Q: What does r2SCAN give for CaHf$_{3}$N$_{4}$ (space group No. 221)?
A: The shear modulus is 179 GPa and the Young's modulus is 432 GPa.

Task: estimate the r2SCAN result for SrB$_{2}$O$_{3}$F$_{2}$ (space group No. 157).
Answer: net moment 0.00 μB per atom

Task: estimate the PBEsol result for TaNbRe (space group No. 107).
Answer: energy of formation -0.29 eV per atom

Task: estimate the r2SCAN result for Ag$_{4}$Cd$_{4}$Ga$_{3}$AlTe$_{6}$Se$_{6}$ (space group No. 1).
Answer: calculated band gap 0.82 eV

Task: estimate the r2SCAN result for Ca$_{2}$MgZn$_{4}$ON$_{4}$ (space group No. 11).
Answer: shear modulus 78 GPa and Young's modulus 196 GPa

Q: What does a calculation of effective masses (r²SCAN on HSE06's structure, without spin-orbit coupling) give for BiAsO3 (space group P213)?
A: The holes' distance to the next band at their edge is 0.05 eV.

Task: estimate the r2SCAN result for CoBe2Al4 (space group Cmcm).
Answer: density 3.44 g/cm³, energy above competing phases 98 meV/atom, cohesive energy 3.97 eV/atom and states at Fermi level 0.18 per eV per atom

Task: estimate the HSE06 result for CsSr$_{2}$I$_{5}$ (space group No. 140).
Answer: volume 44.2 Å³ per atom

Q: What does r2SCAN give for In$_{5}$Te$_{4}$Br (space group No. 139)?
A: The volume is 31.4 Å³ per atom.

Q: What does r2SCAN give for CsGaSb4 (space group Pnma)?
A: The density is 5.25 g/cm³, the energy above competing phases is -41 meV/atom and the cohesive energy is 2.63 eV/atom.

Experimentally, NiS (millerite, R3m) has a density of 5.41 g/cm³ and a cohesive energy of 4.12 eV per atom.
Task: estimate the r2SCAN result for NiS (space group No. 84).
Answer: density 5.22 g/cm³, energy above competing phases 58 meV/atom and cohesive energy 4.23 eV/atom

Q: What does r2SCAN give for ZnAl$_{3}$GeN$_{5}$ (space group No. 1)?
A: The shear modulus is 120 GPa and the Young's modulus is 299 GPa.

Q: What does r2SCAN give for Ca$_{3}$Mg$_{5}$Zn$_{10}$(11$\bar{2}$) surface (space group No. 9)?
A: The surface energy is 0.92 J/m².

Task: estimate the r²SCAN+rVV10 result for Li$_{8}$Cu$_{3}$HgGe$_{4}$(210) surface (space group No. 215).
Answer: surface energy 1.15 J/m²

Task: estimate the r2SCAN result for PbLa$_{2}$S$_{4}$ (space group No. 122).
Answer: calculated least direct gap 2.64 eV

Q: What does r2SCAN give for CaOs$_{2}$O$_{6}$(0001) surface (space group No. 162) (remark: may be polar)?
A: The surface energy is 1.11 J/m².